First-principles data

Al<sub>4</sub>ScN<sub>5</sub> (I-4m2), -2.25% uniaxial strain along [100]; rVV10; volume per atom 11 Å³ per atom
Ag<sub>2</sub>PtPdSr<sub>2</sub>Ge<sub>4</sub> (C222); DFT-r2SCAN; density 7.931 g/cm^3; average nearest-neighbor distance ⟨d<sub>NN</sub>⟩ 2.728 Å; a 6.296 Å; cell parameter along the b axis 10.34 Å; lattice constant c 6.324 Å; mean interatomic distance between palladium and its 4 nearest neighbouring atoms 2.615 Å
RhIr<sub>3</sub>Sr<sub>2</sub> (R-3m); DFT-PBEsol; volume per atom 19 Å³ per atom
Pb<sub>7</sub>Si<sub>3</sub>C<sub>4</sub> (R3m); DFT-PBEsol; N(E) within ~0.4 eV of E<sub>F</sub> 0.352 states/eV per atom
Na₂MnSnI₆ (#146); MACE-MPA-0 (machine-learned potential); volume per atom 38 Å³ per atom
HfPdCuGa2 (I-4m2), on the lattice of HfPdCuSi2; HSE12s+SOC; calculated energy band gap 0.0 eV
AlCdSbSe (R3m); DFT-r2SCAN (remark: doubtful); average electronic part of the relative permittivity 8.204; average κ<sub>L</sub> at 300 K 8.620 W m-1 K-1; lattice thermal conductivity perpendicular to the c axis at 300 K 9.284 W m-1 K-1; κ<sub>L</sub> along the c axis at 300 K 7.291 W m-1 K-1; isotopically pure lattice thermal conductivity κ<sub>pure</sub> at 300 K, averaged over x, y and z 8.811 W m-1 K-1; polarization-averaged long-wavelength refractive index 2.864
CrTa<sub>5</sub> (C2/m); DFT-HSE06; volume per atom 17 Å³ per atom
Zn<sub>2</sub>SiS<sub>4</sub> (Fd-3m); PET-OMat-S (machine-learned potential); ν<sub>VRH</sub> 0.319; longitudinal wave velocity of the polycrystalline aggregate 5.837 km/s; shear sound speed (polycrystalline) 3.012 km/s; Debye temperature from elastic constants 381.2 K
ZnGeS₂ (P3m1, No. 156), lattice fixed to that of ZnGeSe₂; DFT-HSE06; calculated energy band gap 2.0 eV
TaZrCo<sub>4</sub>Si<sub>4</sub> (Cmmm), +1.6% biaxial strain in the (001) plane; rev-vdW-DF2; N(E) within ~0.2 eV of E<sub>F</sub> 0.494 states/eV per atom; strain energy per atom 8.681 meV per atom; average of the two in-plane principal stresses (tension taken as positive) 6.579 GPa
Zn<sub>5</sub>MgS<sub>4</sub>Te<sub>2</sub> (Cm); r2SCAN+rVV10 (remark: doubtful); harmonic mean of the directional hole effective masses 0.524 m₀